Computed values

compound  symmetry  system  functional  remark  ¹⁰⁷Ag A-tensor principal component (smallest in magnitude) [MHz]  middle principal value of A(¹⁰⁷Ag) by magnitude [MHz]  principal ¹⁰⁷Ag hyperfine coupling constant of largest magnitude [MHz]  core-polarization part of the isotropic ¹⁰⁷Ag hyperfine coupling [MHz]
InGaZnO4  P2/m  Ag on Ga's site, Ga and Zn ordered in rows, charge -1, spin 1/2, about Cs symmetry, nucleus: Ag with 5 O at 2.09 to 2.23 Å, part of the defect and with the most spin  HSE06  transition-metal guests' couplings missed their lab check; the orbital term is left out, and may be large  15.8  120  128  20.1